Calculated properties

tetragonal perovskite BaTiO₃, Hᵢ defect by DD-RSH-CAM (remark: the perfect host is probably unstable at 0 K; a lower state may be missing; this method missed its lab check on levels) => emission width at 300 K (hole capture at charge 0) 0.68 eV
amorphous Al₂O₃ surface bearing 7.2 OH groups per nm², reaction [C6H5S]* + MoO2Cl2 → Cl* + [C6H5S]MoO2Cl at a full inhibitor layer of benzenethiol (bound by PhSH + OH* → C6H5S* + H2O; 2.7 per nm²), less one molecule per cell,, supercell area 1.11 nm², p_gas = 10 Pa by transition-state theory on ωB97M-V//r2SCAN+rVV10 (remark: not checked against measurements; from a constrained structure, not a true saddle; one patch of a glass that a learned potential made; the slab has a lower form; the true top may be higher; with estimated vibrations) => log10 of the net rate per site in s⁻¹, ignoring competing reactions (250 °C) 3.4, log10 of the net rate per site in s⁻¹, ignoring competing reactions (400 °C) 2.7, log10 of the net rate per site in s⁻¹, ignoring competing reactions (550 °C) 2.2
polar orthorhombic (Pca21) HfO2 with Sn on 6.25% of the cation sites, stress-free, one quasi-random Hf30Sn2O64 cell by HSE06 (remark: not checked against measurements) => calculated band gap (counting any defect levels) 5.62 eV
gas-phase dissociative ionization e⁻ + C3H8 → iPr + H⁺ + 2 e⁻, parent molecule: propane by B2GP-PLYP-D3(BJ)//ωB97X-D3(BJ) (remark: this method's mean absolute error is over its lab check's limit) => thermochemical threshold energy at 0 K 17.64 eV
CoCp(CO)2 adsorbed on fluorinated wurtzite ZnO(10-10), with 11.9 F per nm², coverage 0.75 per nm², intact by RPBE-D3//r2SCAN+rVV10 (remark: not checked against measurements; the surface is metastable, as it has a lower form; a bond of the surface opens) => adsorption energy (negative if bound) -1.09 eV
gas-phase reaction B(OEt)3 + NH3 → B(NH2)(OEt)2 + EtOH by transition-state theory on PBE0-D3(BJ) (remark: not checked against measurements; the barrier from the reactants' complex may be much higher) => log10 of the rate per molecule in s⁻¹ under 100 Pa of the co-reactant (200 °C) -8.2, log10 of the rate per molecule in s⁻¹ under 100 Pa of the co-reactant (300 °C) -6.4, log10 of the rate per molecule in s⁻¹ under 100 Pa of the co-reactant (400 °C) -5.0
amorphous HfO₂ surface bearing 6.7 OH groups per nm², (cyclopentadienyl)tris(dimethylamido)hafnium adsorbed on a full inhibitor layer of (dimethylamino)trimethylsilane (bound by SiMe3(NMe2) + H* → SiC3H9* + C2H7N; 2.5 per nm²), less one molecule per cell,, 1.19 nm² surface unit cell by HSE06-D3(BJ)//r2SCAN+rVV10 (remark: not checked against measurements; one patch of a glass that a learned potential made) => molecular adsorption energy (negative if bound) -1.32 eV
TaP [I4₁md, no. 109], freestanding 1.14 nm thick membrane with (001) surface orientation, made, 8 atomic layers thick, inequivalent surfaces, Ta termination on top, in-plane current along the less conductive <100> direction at 300 K by PBEsol on rescaled r2SCAN geometries (remark: not checked against measurements; functionals differ widely on its moments) => ballistic conductance per width (Fermi level shifted by -0.2 eV) 7.35 G₀/nm, ballistic conductance per width (Fermi level shifted by -0.1 eV) 6.93 G₀/nm, ballistic conductance per width (Fermi level shifted by +0.1 eV) 6.14 G₀/nm, ballistic conductance per width (Fermi level shifted by +0.2 eV) 5.64 G₀/nm
HfCl₄ adsorbed on amorphous SiO₂ with 2.1 OSiMe3 and 2.1 OH per nm², molecularly adsorbed at 0.69 per nm² by ωB97M-V//r2SCAN+rVV10 (remark: not checked against measurements; distant slab atoms move, so it may depend on the cell's size; one small patch, and a learned potential made the glass; the surface is metastable, as it has a lower form) => adsorption energy (negative if bound) -1.58 eV
clean Pt(111), one impact of a neutral 14.3 eV Xe atom, impact at 45° to the surface normal on a slab at 0 K, incoming line at perpendicular distances of 1.31 and 1.61 Å from two uppermost Pt atoms, depth positive below the highest host atom and negative above by r2SCAN molecular dynamics (remark: one trajectory, not a mean) => depth of the projectile (at 90.4 fs) -1.59 Å, depth of the projectile (at 94.1 fs) -1.55 Å, depth of the projectile (at 131.2 fs) -1.81 Å, depth of the projectile (at 188.6 fs) -2.89 Å, depth of the projectile (at 245.5 fs) -4.03 Å, depth of the projectile (at 283.6 fs) -4.78 Å
amorphous InGaZnO₄ with a low mass density of 4.75 g cm⁻³, H atom (neighbours In at 1.85 Å (which has 4 O); nearest O at 2.55 and 2.62 Å) with the most spin in its sphere at interstitial H (charge 0; as H on metal; nearest metals In at 1.8 Å, Ga at 3.0 Å, Ga at 3.6 Å, Zn at 3.6 Å and Zn at 4.3 Å) by r2SCAN (remark: a learned potential made the glass; the structure isn't a minimum in HSE06; this form is never the stable one in HSE06) => net s spin on the atom (in its PAW sphere) 0.226 electrons
gaseous CHCF, 10 Pa in 100 Pa of N2 by unimolecular rate theory on ωB97M(2)//PBE0-D3(BJ) (remark: the same calculation in ωB97M-V missed its lab check on main-group rates; faster routes may be missing) => log10 of an upper bound on the total one-step unimolecular decomposition rate in s⁻¹ (100 °C) -62.3, log10 of an upper bound on the total one-step unimolecular decomposition rate in s⁻¹ (200 °C) -46.4, log10 of an upper bound on the total one-step unimolecular decomposition rate in s⁻¹ (300 °C) -36.0, log10 of an upper bound on the total one-step unimolecular decomposition rate in s⁻¹ (400 °C) -28.8
amorphous Ta2O5 with 4.7 OH per nm², reaction O-H* + MoO2Cl2 → O-MoO2Cl* + HCl at a full inhibitor layer of trimethoxy(propyl)silane (bound by Si(nPr)(OMe)3 + H* → SiC5H13O2* + CH4O; 1.6 per nm²), less one molecule per cell,, 1.27 nm² cell, gas at 10 Pa by transition-state theory on optB88-vdW//r2SCAN+rVV10 (remark: not checked against measurements; an unconfirmed saddle; one patch of a glass that a learned potential made; the slab has a lower form; with estimated vibrations) => Arrhenius activation energy of the reaction from the adsorbed state (400 °C) 0.63 eV, log10 of the rate constant of the reaction from the adsorbed state in s⁻¹ (400 °C) 8.5, log10 of the reaction probability per collision (400 °C) -1.0
O interstitial in an amorphous In-Zn mixed oxide (In:Zn = 1:3 by moles of metal), at a site where it rests at charge 0 as a peroxide ion, with O bonded to Zn at 1.98 Å, In at 2.18 Å, and O bonded to Zn at 1.94 Å, Zn at 2.08 Å, In at 2.27 Å, Fermi level at the conduction band minimum, against ½O2 by HSE06 (relaxed in HSE06) (remark: a learned potential made the glass; not checked against measurements, and a related check on crystals missed; one site in one model) => formation energy (charge -1) 0.52 eV, formation energy (charge -2) -0.51 eV
OSG (SiCOH) with one methyl group per three Si atoms (modeled as Si₃₀C₁₀O₅₅H₃₀), one NO molecule, site of lowest insertion energy in one supercell, nearest atom of the unperturbed glass 2.81 Å from its center, tightest contact O–H 2.53 Å, thermal motion neglected by r2SCAN+rVV10 (remark: the glass is a bond-switching model; the search can miss sites where the gas takes an electron or reacts) => Bader charge of the molecule -0.02 e, share of the free molecule's spin that stays on it 0.99, bond length in the molecule 1.166 Å, largest displacement of an atom of the glass 0.17 Å, strain energy of the glass 0.01 eV
AlMe2Cl adsorbed on GaN(10-10), with one OH on each top Ga and one H on each top N, molecularly adsorbed at 1.01 per nm² by r2SCAN+rVV10 => deformation energy of the surface 0.46 eV, deformation energy of the adsorbate 0.45 eV, interaction energy of the deformed adsorbate and surface -2.85 eV, nonlocal dispersion term of the adsorption energy -0.36 eV